| crystal | case | functional | remark | log10(reverse rate / 1 s⁻¹) at 125 °C | log10(reverse rate / 1 s⁻¹) at 400 °C |
|---|---|---|---|---|---|
| a Ga dangling bond (backed by three N) near the interface of SiO2 on the polar faces of Al0.25Ga0.75N | 0.6 Å into the Al0.25Ga0.75N from interface 1, the metal face, (0001), of Al0.25Ga0.75N against SiO2, total charge 0, reaction: among the atoms of Ga-Cl + H2O, a step that breaks Al-Cl and forms Al-O | HISS + transition-state theory with a kT/h prefactor | one path at one site in one model; a more direct path may be much lower; not checked against measurements | -11.4 | -1.2 |